At the HSE06@PBE level, cubic LaAlO3 (Pm-3m) (-1.5% biaxial strain in the (110) plane) shows a calculated band gap of 5.0 eV. Measurements on unstrained LaAlO3 (perovskite) find a band gap of 5.6 eV (d-state bandgap).
According to optB88-vdW, Sr2HfZrO6 (C2/m) has an effective mass of electrons of 0.61 m_e.
At the PBE+D3(BJ) level, tungsten(IV) sulfide (P6₃/mmc, #194) (+2% biaxial strain in the (0001) plane) shows an a of 3.217 angstrom, a c-axis lattice parameter of 12.06 angstrom, a theoretical density of 7.615 g cm⁻³, a mean nearest-neighbour (NN) spacing of 2.421 angstrom, a distance from sulfur to the closest atom in its first coordination shell of 2.421 angstrom and a longest center-to-vertex distance in the S coordination polyhedron of 2.421 angstrom. As measured, unstrained WS2 (hexagonal, P63/mmc) has a = 3.155, c = 12.35 Å. As measured, unstrained WS2 (tungstenite, P63/mmc) has a density of 7.7325 g/cm³ (X-ray).
According to PET-OMAD-S (machine-learned potential), luberoite (Pt₅Se₄) has an E_f of -0.3 eV atom⁻¹. Experimentally, it has a formation enthalpy of -241.67 kJ/mol.